With revPBE, we obtain for a neutral Te-on-Ni antisite defect in CdI2-type NiTe2 (supercell of 27 atoms, under nickel-rich conditions) (remark: doubtful: it includes the strain energy of another functional's geometry) a formation energy of 3.17 eV.